Q: What does r2SCAN give for SrAl2S4 in Cccm, No. 66?
A: The Sr-projected mean phonon frequency is 99 cm^-1, the Al-projected mean phonon frequency is 335 cm^-1 and the S-projected mean phonon frequency is 248 cm^-1.

Q: What does r2SCAN give for CaZnSi2N4 in I-4, No. 82 (remark: signs depend on the cell's orientation)?
A: The d14 is 4.1 pC/N, the d15 is 3.4 pC/N, the d31 is 1.7 pC/N and the d36 is 13.3 pC/N.

Q: What does r2SCAN give for Cu4(NH3)(CN2)2 in P63mc, No. 186?
A: The specific heat capacity at constant volume c_V (T = 298 K) is 0.620 J/g·K.

Q: What does r²SCAN+rVV10 give for Co(CH4N2S)2(SCN)2 in P-1, No. 2?
A: The root-mean-square displacement of nitrogen atoms along a at 298 K is 0.180 Å, the N rms displacement from equilibrium along b, ⟨u_b²⟩^(1/2), at 298 K is 0.152 Å, the root-mean-square displacement of nitrogen along the c axis at 298 K is 0.138 Å, the root-mean-square displacement of hydrogen atoms along a at 298 K is 0.260 Å, the H rms displacement from equilibrium along b, ⟨u_b²⟩^(1/2), at 298 K is 0.193 Å and the root-mean-square displacement of hydrogen along the c axis at 298 K is 0.185 Å.